Simulation summary

Task: estimate the DFT (r2SCAN) result for Si<sub>In</sub> (site 2 of 2) in In<sub>2</sub>Ga<sub>4</sub>BP<sub>7</sub> (Cm) (1-in-4 replacement).
Answer: unit cell dimension a 27.45 Å, cell parameter along the b axis 3.828 Å, lattice parameter c 5.373 Å, mean distance between the dopant and its 4 nearest neighbours 2.267 Å and volumetric strain based on volume per atom -2.581 %

Q: What does DFT (r2SCAN) give for Cu<sub>2</sub>Sn<sub>3</sub>Pb (Pn-3m) (remark: doubtful)?
A: The average DOS within approximately ±0.4 eV of the Fermi level is 0.511 states/eV per atom and the ΔH<sub>mix</sub> relative to CuSn<sub>2</sub> (Fm-3m) and CuPb<sub>2</sub> (Fm-3m) is 14.34 meV per atom.

Task: estimate the DFT (LDA) result for Sc substituting for Sr in scheelite-type SrMoO4 (I41/a) (1 in 4) (remark: doubtful).
Answer: net spin magnetisation per cell 0.361 μ_B and highest spin moment of any atom 0.102 μ_B

Task: estimate the WC result for Sr substituting for La in LaPdGa5 (P4/mmm) (1 in 4) (remark: doubtful: it includes the strain energy of another functional's geometry).
Answer: substitution energy E<sub>sub</sub> 0.84 eV

Task: estimate the DFT (LDA) result for neutral Ru<sub>W</sub> in WRuO<sub>4</sub> (Cmmm) (24 atoms per supercell).
Answer: average DOS within approximately ±0.4 eV of the Fermi level 0.498 states/eV per atom

Task: estimate the DFT (PBEsol) result for vanadium on the gallium site in chalcopyrite CuGaSe<sub>2</sub> (I-42d) (1-in-8 replacement).
Answer: substitution energy E<sub>sub</sub> 0.66 eV

Q: What does PBEsol+DMFT give for a neutral niobium-site vacancy (v(Nb)) in VNbGe₂Sb₂ (P4mm) (24-atom cell)?
A: The largest local d moment surviving at long times in the paramagnet is 0.213 μ_B and the largest instantaneous d-shell magnetic moment is 1.907 μ_B.

Task: estimate the HISS result for the (010) surface of lithium azide (LiN3) (C2/m) (11.5 Å film).
Answer: E<sub>vac</sub> − E<sub>VBM</sub> 7.08 eV

Task: estimate the hybrid DFT (HSE06) result for MgZrNi<sub>2</sub>Bi<sub>2</sub> (Fdd2).
Answer: computed widest band gap in the vicinity of the Fermi level 0.320 eV and computed HOMO-LUMO energy gap ΔE<sub>HL</sub> 0.320 eV

Task: estimate the GW (G₀W₀@r2SCAN) result for the (110) surface of LiAlO2 (I41/amd) (5.5 Å film) (remark: doubtful).
Answer: computed electronic band gap 7.01 eV

Task: estimate the hybrid DFT (HSE06) result for Ga substituting for Sn in Al2SnO5 (Cmcm) (1 in 6) (remark: doubtful: the cell isn't fully relaxed).
Answer: computed widest band gap in the vicinity of the Fermi level 4.344 eV, computed HOMO-LUMO energy gap ΔE<sub>HL</sub> 0.084 eV, net spin magnetisation per cell 1 μ_B and highest spin moment of any atom 0.319 μ_B

Task: estimate the HISS result for the (1 1 0) facet of ordered AlP<sub>0.5</sub>As<sub>0.5</sub> (I-42d) (9.8 Å thick).
Answer: E<sub>vac</sub> − E<sub>VBM</sub> 6.32 eV